Simulation summary

Task: estimate the r²SCAN+rVV10 result for C7H4EuO5P (space group Pna21).
Answer: mean Bader charge (Eu) 2.26 e, mean Bader charge (H) 0.08 e, mean Bader charge (C) 0.13 e, mean Bader charge (P) 3.70 e and mean Bader charge (O) -1.43 e

Task: estimate the r²SCAN+rVV10 result for SnSr2GeTe5 (space group Cmc2_1, #36).
Answer: mean Bader charge (Sr) 1.49 e, mean Bader charge (Sn) 0.74 e, mean Bader charge (Ge) 0.39 e and mean Bader charge (Te) -0.82 e

Task: estimate the DFT-r2SCAN result for HgS2O7 (space group P2_1/c, #14).
Answer: mean Bader charge (Hg) 1.37 e, mean Bader charge (S) 3.99 e and mean Bader charge (O) -1.34 e

Task: estimate the DFT-r2SCAN result for La3AgAl intermetallic (space group C2/m, #12).
Answer: mean Bader charge (La) 0.90 e, mean Bader charge (Ag) -1.36 e and mean Bader charge (Al) -1.34 e

Task: estimate the r²SCAN+U+rVV10 result for the rubidium lithium cobalt bromide Rb2LiCoBr6 (space group P-3m1, #164).
Answer: mean Bader charge (Rb) 0.87 e, mean Bader charge (Li) 0.90 e, mean Bader charge (Co) 1.21 e and mean Bader charge (Br) -0.64 e

Task: estimate the r²SCAN+rVV10 result for HfHSeI (space group R3m).
Answer: mean Bader charge (Hf) 2.02 e, mean Bader charge (H) -0.58 e, mean Bader charge (Se) -0.95 e and mean Bader charge (I) -0.49 e

Task: estimate the DFT-r2SCAN result for RuO2F2 (space group P41212).
Answer: mean Bader charge (Ru) 2.43 e, mean Bader charge (O) -0.70 e and mean Bader charge (F) -0.52 e

Task: estimate the r²SCAN+rVV10 result for AgTlB2Cl8 (space group R-3, #148).
Answer: mean Bader charge (Tl) 0.80 e, mean Bader charge (Ag) 0.66 e, mean Bader charge (B) 2.04 e and mean Bader charge (Cl) -0.69 e